[DFT-PBEsol] hydroxylated α-cristobalite SiO2(101) (single silanols, 4.9 OH/nm²), band of the O-H stretch of OH bonded to Si (2 modes per cell) at the reacting site after the step O-HfBr3* + H2O → O-HfBr2(OH)* + HBr (earlier: HfBr4 binds at O-H and loses Br as HBr), computational cell 1.6 nm² in area (remark: not checked against measurements; the product may have lower forms): IR intensity per cell with the field normal to the surface = 5.8 km/mol
[rev-vdW-DF2] amorphous InGaZnO4 with 6.9 OH per nm², band of the Ga-O stretch of OH bonded to Ga (the higher in wavenumber of 2 such; one mode per cell) at the reacting site before the step O-H* + AlMe3 → O-AlMe2* + CH4, 1.2 nm² cell (remark: not checked against measurements; one small patch, and a learned potential made the glass): IR intensity per cell with the field normal to the surface = 14 km/mol
[r2SCAN+rVV10] OH-covered monoclinic HfO2(-111) (2.3 terminal OH nm⁻², 2.3 bridging OH nm⁻²), band of the bend of OH bonded to Hf (one mode per cell) at the reacting site before the step O-H* + SiCl4 → O-SiCl3* + HCl, computational cell 1.3 nm² in area (remark: not checked against measurements): IR intensity per cell with the field normal to the surface = 23 km/mol
[DFT-PBEsol] otherwise H-covered Si(110), band of the Si-H stretch of SiH bonded to Ge and two Si (one mode per cell) beside the reacting site before the step BH3(g) → BH2* + H* (at two bonded surface atoms (bare Ge and bare Ge)), 1.3 nm² cell (remark: not checked against measurements; rough, from few k-points): absolute IR intensity A per cell (E ∥ surface, both directions summed) = 60 km/mol
[r2SCAN+rVV10] pristine Mo(110) slab, band of the rock of CH3 bonded to three Mo (mixed with the symmetric Mo-C stretch of CH3 bonded to three Mo; the lower in wavenumber of 2 such; one mode per cell) at the reacting site before the step Me* → CH2* + H* (earlier: Me is adsorbed alone), computational cell 1.1 nm² in area (remark: not checked against measurements): IR intensity per cell with the field normal to the surface = 0.0 km/mol
[DFT-PBEsol] β-Si3N4(0001) surface terminated with 6.0 NH2 and 6.0 NH per nm², band of the rock of CH2 bonded to two C (mixed with the rock of CH3 bonded to C; one mode per cell) at the reacting site after the step N-H* + Ru(EtCp)(dmpd) → N-Ru(EtCp)* + Hdmpd (dmpd = 2,4-dimethylpentadienyl), computational cell 1.5 nm² in area (remark: not checked against measurements; the product may have lower forms; rough, from few k-points): absolute IR intensity A per cell (E ∥ surface, both directions summed) = 9.0 km/mol
[r2SCAN+rVV10] pristine Ru(0001) slab, band of the C-O stretch of O bonded to C and Ru (the lower in wavenumber of 2 such; one mode per cell) at the reacting site after the step W(CO)6 → W(CO)5* + CO*, computational cell 1.0 nm² in area (remark: not checked against measurements; the product may have lower forms): IR intensity per cell with the field normal to the surface = 2.8 km/mol